Computed values

When the (311) surface of Mn3Ge (Pm-3m) (4.3 Å film) is calculated with DFT-PBEsol (remark: doubtful), the magnetic moment per atom is 1.15 μB/atom.

When a neutral Cu-on-In antisite (4-fold site) in Cu3In7 (Im-3m) (40-atom cell, Cu-rich) is calculated with DFT-r2SCAN, the formation energy E_f is 0.55 eV.